Calculated properties

Crystal	Symmetry	Case	Theory	Result
copper	Fm-3m	Co_Cu-N_i pair, 108-site supercell	DFT-r2SCAN	Co–N separation in the most stable configuration found 1.79 Å
gas-phase protolysis Co(Me-amd)2 + N2H4 → Co(Me-amd)(NH2NH) + HMe-amd	-	HMe-amd: N,N'-dimethylacetamidine, Me-amd: N,N'-dimethylacetamidinate	ωB97X-D3(BJ)	Co–N interatomic distance for the bond that reacts in the first reactant 2.03 Å; Mayer bond index for the Co-N bond that reacts in the first reactant 1.08; Co Hirshfeld charge (first reactant) 0.37 e; length of the reacting H–N bond in the second reactant 1.02 Å; H-N Mayer BO (reacting bond, reactant 2) 0.99